formula; system; method; remark; result
splitting of chemisorbed NbF₄ into adsorbed NbF₃ and a fluorine adatom on Si-terminated NbSi₂(101̄2); -; rev-vdW-DF2; "this method missed its lab check; the surface itself rearranges"; activation barrier from the adsorbed reactant 0.47 eV
HfO₂(1̄11) (monoclinic, hydroxylated, 2.3 terminal OH nm⁻² + 2.3 bridging OH nm⁻²); "Hf atom (in C6H17HfN2; bonded to H and 2 N, and to 2 O of the surface) of the adsorbed product of the step O-Hf(NEtMe)3* → O-HfH(NEtMe)2* + MeN=CHMe (earlier: Hf(NEtMe)4 binds at O-H and loses NEtMe as HNEtMe), θ = 0.76 nm⁻²"; PBEsol ΔSCF on r²SCAN+rVV10 geometries; "its lab check passed, but had no case like this; its calibration, in a metal, may not carry over; the product may have lower forms; less sure for a transition metal in a compound"; core-level Hf 4f7/2 binding energy (from the vacuum level of the adsorbate-free surface, calibrated to one measured line) 20.25 eV
B2H6 adsorbed on bare cubic TaN(100), distorted; coverage 0.65 per nm², reacted: 1 of its B on 1 N and 1 Ta, 2 of its H on 1 Ta, 1 of its B on 1 Ta, rearranged, and in the adsorbate 1 B-H bond opened; vdW-DF2; "the same calculation in r2SCAN+rVV10 missed its lab check; the thin slab distorts; the surface is metastable, as it has a lower form; other products may be lower"; reactive adsorption energy from the gas (negative if exothermic) -1.38 eV
Ge_Al at the 180° domain wall parallel to (101̄0) in hexagonal wurtzite AlN; inversion domain boundary of zigzag IDB* type, charge state +1, wall area per defect 185 Å², wall advancing as a flat plane; LDA on r²SCAN+rVV10 geometries; not checked against measurements; barrier for the same area of wall without the defect 5.791 eV
H-elimination step cyclo[CCH(O)CH₂CH₂CHCH]* → cyclo[CCH(O)CH₂CHCHCH]* + H* on an Ru(101̄1) slab; -; r²SCAN+rVV10//rev-vdW-DF2; the same calculation in rev-vdW-DF2 missed its lab check; activation barrier from the adsorbed reactant 0.30 eV
non-crystalline SiO₂ with 4.1 surface OH groups per square nanometer; "reaction O-H* + MoOF4 → O-MoOF3* + HF at a full inhibitor layer of acetic acid (bound by AcOH + OH* → C2H3O2* + H2O; 3.4 per nm²), less one molecule per cell,, 1.45 nm² supercell, gas pressure 10 Pa"; transition-state theory on HSE06-D3(BJ)//r²SCAN+rVV10; "not checked against measurements; one patch of a glass that a learned potential made; the slab has a lower form; with estimated vibrations"; log10 of the rate constant of the reaction from the adsorbed state in s⁻¹ (400 °C) 5.3
reaction of [Mn(H₂O)₆]²⁺ with C₃H₄N₂ in water to give [Mn(C₃H₄N₂)(H₂O)₅]²⁺ and H₂O; ligand, in any protonation state: imidazole; LC-ωPBE-D3(BJ)/SMD//B3LYP-D4 with no outer waters; "the same calculation in ωB97M-V/SMD missed its lab check; the method's mean absolute error on like measurements is 8.8 log units"; log10 of the binding constant at 25 °C 2.9
HCHO adsorbate on RuAl(100), Al-terminated; -; rev-vdW-DF2; -; "shortest bond from adsorbate C to surface Al 2.05 Å; shortest bond from adsorbate O to surface Al 1.76 Å; C-H bond length within the adsorbate 1.11 Å; C-O bond length within the adsorbate 1.45 Å"
substitutional N at the O site in a-InGaZnO with In:Ga:Zn = 5:1:3; at an O site originally bonded to In at 2.07 Å, Zn at 2.15 Å, In at 2.23 Å, In at 2.34 Å, Fermi level at the conduction band minimum, against ½N2 and ½O2; HSE06 (relaxed in HSE06); "a learned potential made the glass; not checked against measurements, and a related check on crystals missed; one site in one model; may include the glass's own relaxation"; "formation energy (charge +1) 5.20 eV; formation energy (charge 0) 4.47 eV; formation energy (charge -1) 4.29 eV"
a-MoO₃ with 4.1 OH/nm² (Mo native oxide model); "reaction [C6H5N]H* + MoO2Cl2 → [C6H5N]MoO2Cl* + HCl at a full inhibitor layer of aniline (bound by aniline + OH* → C6H6N* + H2O; 2.7 per nm²), less one molecule per cell,, 1.46 nm² of surface per supercell"; rev-vdW-DF2//r²SCAN+rVV10; "not checked against measurements; a structure isn't fully relaxed; from a constrained structure, not a true saddle; one patch of a glass that a learned potential made"; "transition-state energy (relative to the separated reactants) 0.68 eV; activation barrier (from the adsorbed state) 1.56 eV"
free-standing (011) slab of polar orthorhombic (Pca21) Hf₀.₅Zr₀.₅O₂ with 6 cation layers; polar axis: c, ordering: alternate Hf and Zr planes, adsorbates: none; HSE06 on r²SCAN+rVV10 geometries; not checked against measurements; energy of the crystal that it was cut from relative to the bulk monoclinic (P21/c) phase 66.5 meV per cation
step in which surface-bound Al(CH₃CH(CH₂)CH₃)2 and TiF₄ react to leave Al(CH₃CH(CH₂)CH₃)2F and TiF₃ bound to the aluminum-terminated (110) face of gamma-TiAl; -; harmonic transition-state theory on RPBE//rev-vdW-DF2; no saddle was found on the path; "log10 of the forward rate constant in s⁻¹ (200 °C, per site at unit coverages) 7.7; log10 of the forward rate constant in s⁻¹ (300 °C, per site at unit coverages) 8.8; log10 of the forward rate constant in s⁻¹ (400 °C, per site at unit coverages) 9.5"
tetragonal P42/nmc phase of ZrO₂ with Sn on 6.25% of the cation sublattice and charge-uncompensated vacancies on 3.12% of the O sublattice; no applied stress, one SQS realization with cell contents Zr₃₀Sn₂O₆₂; LDA; not checked against measurements; "shortest edge of the pseudocubic cell 5.040 Å; middle edge of the pseudocubic cell 5.043 Å; longest edge of the pseudocubic cell 5.122 Å"
gaseous MoI4; partial pressure 10 Pa in 100 Pa of N₂; ωB97M(2)//PBE0-D3(BJ); "not checked against measurements; a ground state's spin is unsure"; "log10 of the equilibrium fraction of formula units that are monomers (100 °C) 0.0; log10 of the equilibrium fraction of formula units that are monomers (200 °C) 0.0; log10 of the equilibrium fraction of formula units that are monomers (300 °C) 0.0; log10 of the equilibrium fraction of formula units that are monomers (400 °C) 0.0"
C solute at the Σ13 (431)/[1̄11] symmetrical tilt grain boundary of fcc Cu; one solute per 0.98 nm² of boundary area; r2SCAN; only its sign was checked against measurements; "Rice-Wang change in the work of separation per solute atom (negative if embrittling) (solute at its most stable site on either fracture surface) 0.14 eV; change in the work of separation per area (solute at its most stable site on either fracture surface) 0.02 J/m²"
gas-phase reaction [Cd(NEt2)2]2 → 2 Cd(NEt2)2; -; r²SCAN-D4//PBE0-D3(BJ); not checked against measurements; dissociation enthalpy at 298 K 129.9 kJ/mol